Formula & Symmetry & Method & NN Y–S separation [angstrom] & NN Y–Rh separation [angstrom] \\
\hline
orthorhombic Y7RhS5 & Cmcm & r2SCAN & 2.72 & 2.78 \\